formula; case; method; result
pre-reaction complex of the gas-phase ligand exchange TaH3Cl2 + BH3 → TaH4Cl + BH2Cl; singlet state; ωB97X-D3(BJ); "B-Cl internuclear distance for the bond formed in going from reactants to products 3.48 Å; Mayer bond order of the B–Cl bond formed in the reaction 0.00"
the reactant complex of the gas-phase ligand exchange NbH3Cl2 + BH3 → NbH4Cl + BH2Cl; singlet; ωB97X-D3(BJ); "B-Cl internuclear distance for the bond formed in going from reactants to products 3.83 Å; Mayer bond order of the B–Cl bond formed in the reaction 0.00"
gas-phase proton-transfer reaction BCl3 + CH3CH2OH → BCl2OCH2CH3 + HCl; -; ωB97X-D3(BJ); "d(B-Cl) for the reacting bond of reactant 1 1.74 Å; Mayer bond order of the reacting B-Cl bond in the first reactant 1.33; B partial charge in the first reactant (Hirshfeld scheme) 0.16 e; d(H–O) of the reacting bond in the second reactant 0.96 Å; Mayer bond order (MBO) of the reactive H–O bond in the second reactant 0.98"
intermediate species in the vapor-phase ligand exchange of TaH2Cl3 with BH3 producing TaH3Cl2 and BH2Cl; singlet, with both the reactant and the product bonds; ωB97X-D3(BJ); "B-Cl internuclear distance for the bond formed in going from reactants to products 1.88 Å; Mayer bond order of the B–Cl bond formed in the reaction 0.90"